First-principles data

At the DFT (PBE) level, InAlAsSb (space group R3m) shows a formation energy from the elements of -0.18 eV atom⁻¹.

According to rev-vdW-DF2, Ge2Ga2O5 (space group P-3m1) has a formation energy from the elements of -1.34 eV atom⁻¹.

At the r2SCAN meta-GGA level, MgHgS2 (space group P4/mmm) (remark: doubtful: it includes the strain energy of another functional's geometry) shows a formation energy from the elements of -0.80 eV atom⁻¹.

At the r2SCAN meta-GGA level, Ta4WMo3N8 (space group C2/m) shows a formation energy from the elements of -0.80 eV atom⁻¹.

At the PET-MAD-S 1.6 (machine-learned potential) level, 1T-HfSe2 (space group P-3m1) (remark: doubtful: it includes the strain energy of another functional's geometry) shows a formation energy from the elements of -1.53 eV atom⁻¹.

According to DFT (PBEsol), Sn3C5 (space group P-43m) has a formation energy from the elements of 1.13 eV atom⁻¹.

At the DFT (PBEsol) level, InScO3 (space group P6_3/mmc) shows a formation energy from the elements of -2.59 eV atom⁻¹.

According to DFT (PBEsol), ZrNb3C2N2 (space group Pm) has a formation energy from the elements of -0.82 eV atom⁻¹.

According to PBE+D3(BJ), BiSbS2 (space group P3m1) has a formation energy from the elements of -0.35 eV atom⁻¹.

According to DFT (PBEsol), MoPtMn2 (space group F-43m) has a formation energy from the elements of 0.15 eV atom⁻¹.

According to DFT (PBE), CoAuNi2Ge4 (space group Pm) (remark: doubtful: it includes the strain energy of another functional's geometry) has a formation energy from the elements of -0.14 eV atom⁻¹.

At the DFT (PBEsol) level, Ga6Al2P7As (space group P3m1) shows a formation energy from the elements of -0.42 eV atom⁻¹.

At the DFT (PBE) level, PrCr2Al9 (space group P6/mmm) shows a formation energy from the elements of -0.10 eV atom⁻¹.

At the DFT (PBEsol) level, YSc2AlN4 (space group I-4m2) (remark: doubtful: it includes the strain energy of another functional's geometry) shows a formation energy from the elements of -1.71 eV atom⁻¹.

According to DFT (PBE), Cd2MnZnSe4 (space group Cm) has a formation energy from the elements of -0.58 eV atom⁻¹.

At the PET-OMat-S (machine-learned potential) level, HfZrTi2Si8 (space group Amm2) shows a formation energy from the elements of -0.57 eV atom⁻¹.

According to LAK, B2CS (space group P3m1) (remark: doubtful: it includes the strain energy of another functional's geometry) has a formation energy from the elements of -0.08 eV atom⁻¹.

At the DFT (PBE) level, BaSnHf2O6 (space group Pmm2) shows a formation energy from the elements of -2.96 eV atom⁻¹.

According to PBE+D3(BJ), ZrSSe (space group C2/m) has a formation energy from the elements of -1.52 eV atom⁻¹.

At the DFT (PBEsol) level, TaSiC2 (space group P63mc) shows a formation energy from the elements of 0.10 eV atom⁻¹.

At the DFT (PBEsol) level, Hf4C3N (space group Pm-3m) shows a formation energy from the elements of -1.32 eV atom⁻¹.

At the r2SCAN+rVV10 level, Y2ScAlN4 (space group R3m) (remark: doubtful: it includes the strain energy of another functional's geometry) shows a formation energy from the elements of -1.83 eV atom⁻¹.

At the r2SCAN meta-GGA level, NbSiC2 (space group P6_3mc) shows a formation energy from the elements of -0.07 eV atom⁻¹.

At the r2SCAN meta-GGA level, YScAl2O6 (space group P2_1/c) shows a formation energy from the elements of -3.42 eV atom⁻¹.